A defect pair of O at the N position and Zr at the Al position in w-aluminum nitride (charge -1, spin 1/2, about Cs symmetry, nucleus: Al with 4 N at 1.87 to 1.89 Å, 2.95 Å from the atom with the most spin, mean of 2 alike) was studied in DFT-HSE06 (remark: the sign means little, as η is near 1), where its ²⁷Al nuclear quadrupole coupling constant (NQCC) equals 2.46 MHz and its asymmetry of the EFG tensor equals 0.96.